Simulation summary

r²SCAN molecular dynamics predicts that the recoil ejection of H from the surface of clean W(110) + 4.7 H/nm² (outward normal impulse on an outermost hydrogen atom bound to the surface via 3 tungsten neighbors, recoil energy 3.329 eV, one trajectory in a 0.85 nm² simulation cell at 0 K) has a magnetic moment within the H's atomic spheres (at 2.19 fs) of 0.00 μB, a magnetic moment within the H's atomic spheres (at 4.75 fs) of 0.00 μB, a magnetic moment within the H's atomic spheres (at 8.2 fs) of 0.00 μB, a magnetic moment within the H's atomic spheres (at 13.24 fs) of 0.32 μB and a magnetic moment within the H's atomic spheres (at 20.04 fs) of 0.36 μB.